{"formula": "YAcRb2S4", "sg": "P2/m, No. 10", "xc": "TPSSh", "calculated E_g [eV]": 3.26}
{"formula": "Cu2LaCaAs2", "sg": "P-3m1, No. 164", "xc": "optB88-vdW", "ΔH_f [eV/atom]": -0.92}
{"formula": "AlKSiO4", "sg": "I-4, No. 82", "case": "under biaxial strain of +1.2% in the (110) plane", "xc": "HISS", "calculated lowest direct band-gap energy E_dir [eV]": 7.280}
{"formula": "AlB4P3As2", "sg": "R3m, No. 160", "xc": "GFN1-xTB (tight binding)", "C13 [GPa]": 54.84, "C33 [GPa]": 297.1, "C44 [GPa]": 56.83, "VRH Poisson's ratio": 0.237, "empirically estimated Vickers hardness [GPa]": 12.21, "polycrystalline longitudinal elastic wave velocity v_l [km/s]": 7.982}
{"formula": "Sc4AlC2Sb", "sg": "P-6m2", "xc": "DFT-r2SCAN", "cell volume per atom [Å^3/atom]": 17.8}
{"formula": "Al4ZrHf", "sg": "F-43m, No. 216", "xc": "DFT-PBEsol", "remark": "doubtful", "total EPC strength λ": 0.082, "mean free path of electrons at room temperature [nm]": 25.82}
{"formula": "Li2SrO2", "sg": "P-3m1", "xc": "DFT-PBEsol", "orientationally averaged effective hole mass (harmonic average) [m_0]": 1.043, "G_VRH [GPa]": 54.19, "VRH Young's modulus [GPa]": 133.8, "C11 [GPa]": 138.5, "C12 [GPa]": 42.96}
{"formula": "PdHf4", "sg": "I4/mmm, No. 139", "xc": "BLYP", "density of electronic states g(E) within roughly 0.2 eV on either side of the Fermi level [states/eV per atom]": 1.091}